HSE03 gives the (0001) surface of geikielite (MgTiO3) (R-3) (18.5 Å film) an ionization energy of 6.87 eV.
DFT-LDA gives the (100) surface plane of orthorhombic PdNiB (Pmn2<sub>1</sub>) (thickness t = 4.6 Å) a density of states within about 0.2 eV of the Fermi level of 0.588 states/eV per atom.
GGA-PBEsol predicts that the neutral V<sub>O</sub> defect (site 3 of 4) in phoenicochroite (CrPb<sub>2</sub>O<sub>5</sub>) (32-atom simulation cell) (remark: doubtful: it relaxed to a cell whose proportions differ from the given one's by over 8%) has a net spin moment of the cell of 2 μB and a largest spin moment on one atom of 0.736 μB.
GGA-PBEsol gives the neutral F<sub>i</sub> defect in tetragonal Li<sub>4</sub>NF (I4<sub>1</sub>/a) (24-atom simulation cell) a largest shift of a host atom of 0.701 Å.
GGA-PBEsol gives Na3In (I4/mmm) a formation energy of -0.05 eV/atom.
PBE+D3(BJ) gives the (11-20) surface plane of rhombohedral K<sub>2</sub>ClBr (R-3m) (thickness t = 4.5 Å) an electron affinity of 1.58 eV.
GGA-PBEsol predicts that Fe2Ni3Al5 (C2/m) has a formation energy of -0.56 eV/atom.
r2SCAN+rVV10 gives hexagonal NbWSe<sub>4</sub> (P-6m2) a density of states within about 0.4 eV of the Fermi level of 0.374 states/eV per atom.
HSE predicts that the (110) surface plane of InSb (thickness t = 13.9 Å) has an electron affinity of 3.67 eV. Experiment gives the (110) surface of InSb (F-43m) an electron affinity of 4.59 eV (single crystal, (110) face, photoelectric threshold minus gap).
GGA-PBEsol gives the neutral Hg<sub>Zn</sub> defect in trigonal MgHgZnTe<sub>3</sub> (P3m1) (24-atom supercell, referenced to the pure elements) a formation energy of 0.41 eV.
PBE+D3(BJ) gives rhombohedral Ga<sub>2</sub>TeSe (R3m) a lattice constant a of 3.937 Å, a lattice constant c of 24.27 Å, a density of 5.289 g/cm³, a mean distance to the nearest neighbour of 2.513 Å and a mean spacing of the layers of 8.092 Å.
GGA-PBEsol gives the neutral V<sub>N</sub> defect (site 2 of 3) in trigonal YSc<sub>5</sub>N<sub>6</sub> (P-3m1) (36-atom simulation cell) a density of states within about 0.4 eV of the Fermi level of 0.142 states/eV per atom.
DFT-LDA gives an ultrathin sheet of tetragonal CuSnO<sub>2</sub> (P4mm) (4 layers thick) (remark: doubtful) a density of states within about 0.2 eV of the Fermi level of 0.365 states/eV per atom.
r²SCAN predicts that rhombohedral Al<sub>5</sub>P<sub>2</sub>As<sub>3</sub> (R3m) has a calculated widest gap near the Fermi level of 1.693 eV and a calculated gap between filled and empty levels of 1.693 eV.
SevenNet-l3i5 (machine-learned potential) gives Sc2AlN3 (Cmc21) a volume of 12.5 Å³/atom.
PBE0 predicts that the neutral V<sub>O</sub> defect (next to 2 Ti) in orthorhombic HfTiO<sub>4</sub> (Pmc2<sub>1</sub>) (24-atom simulation cell) has a calculated widest gap near the Fermi level of 3.100 eV and a calculated gap between filled and empty levels of 2.406 eV. When HfTiO4 (orthorhombic, Pbcn) is measured, the optical gap is 3.42 eV (film, as deposited, indirect allowed transition, XPS Hf:Ti 0.48:0.52, optical absorption).